{"formula": "low-cristobalite SiO2 (101) facet terminated by single silanols at 4.9/nm²", "case": "surface O atom (bonded to Si, and to Hf of the adsorbate; 0.3 Å below the adsorbate-free surface's top heavy atom) beside the adsorbed product of the step O-Hf(NEtMe)3* → O-Hf(NEtMe)(NMeCHMe)* + HNEtMe (earlier: Hf(NEtMe)4 binds at O-H and loses NEtMe as HNEtMe), surface concentration Γ = 0.61 nm⁻²", "xc": "r2SCAN+rVV10", "remark": "the product may have lower forms", "d_O-Si [Å]": 1.59, "O(surface)-Hf(adsorbate) bond distance [Å]": 2.00}